α-quartz silicon(IV) oxide (P3221), nitrogen dopant on an oxygen site neighboring a magnesium dopant on a silicon site, charge-state-specific ground-state geometry / HSE06 (remark: the supercell may bias an open shell's anisotropy; depends on the cell's size; its two charges lie on unlike sites or axes; not checked against measurements) / transition level above the valence band top at a hydrostatic volume change of -1.5% (+1/0) 2.397 eV / transition level above the valence band top at a hydrostatic volume change of +1.5% (+1/0) 2.402 eV / transition level above the valence band top at -2% biaxial strain in the (001) plane (+1/0) 2.133 eV / transition level above the valence band top at -1% strain under uniaxial stress along [100] in the most favourable orientation (+1/0) 2.210 eV / transition level above the valence band top at +1% strain under uniaxial stress along [100] in the most favourable orientation (+1/0) 2.316 eV